Computed values

formula	space group	case	theory	remark	result
TiSi2	Fddd	interstitial Ti, with a the shortest axis and c the longest	r²SCAN + defect scattering theory	not checked against measurements; a host atom left its site as it relaxed	residual resistivity in the dilute limit (averaged over directions) 24.1 μΩ cm per at.%; residual resistivity in the dilute limit (along a) 20.9 μΩ cm per at.%; residual resistivity in the dilute limit (along b) 24.0 μΩ cm per at.%; residual resistivity in the dilute limit (along c) 27.4 μΩ cm per at.%
CoSi2	Fm-3m	interstitial Cr	r²SCAN + defect scattering theory	not checked against measurements; the functionals differ widely	residual resistivity in the dilute limit 6.14 μΩ cm per at.%
NiSi	Pnma	Pt on Ni's site	PBEsol + defect scattering theory	not checked against measurements	residual resistivity in the dilute limit (averaged over directions) 1.85 μΩ cm per at.%